| formula | system | theory | remark | photoluminescence linewidth at 0 K for recombination of a conduction-band electron with the defect in charge state +2 [eV] |
|---|---|---|---|---|
| monoclinic hafnium(IV) oxide | Si-for-Hf substitution paired with a W-for-Hf substitution (SiHf–WHf), N↑ − N↓ equivalent to 0 μB at q = +2 and 1 μB at q = +1 | DFT-HSE06 | such values missed their lab check | 0.55 |